{"compound": "BaFe2P2O8", "space_group": "R-3", "method": "r2SCAN", "formation energy per atom [eV/atom]": -2.45}
{"compound": "Fe-Pt-Cu compound FePtCu", "space_group": "Imm2", "system": "neutral Pt vacancy, 27-atom host supercell, chemical potentials taken from the elemental phases", "method": "r²SCAN+rVV10", "remark": "doubtful: it includes the strain energy of another functional's geometry", "defect formation energy [eV]": 2.46}